Simulation summary

1. UO₂(OH)₂·H₂O (space group Pnc2), element: H: r²SCAN+rVV10 field gradient Vzz at H 3.62 10²¹ V/m², asymmetry η of the gradient at H 0.08, quadrupole coupling of ²H 0.25 MHz, frequency of ²H's highest NQR line 0.193 MHz